Calculated properties

Al2TeSe, sheet by PET-MAD-S 1.6 (machine-learned potential) -> formation energy -0.63 eV per atom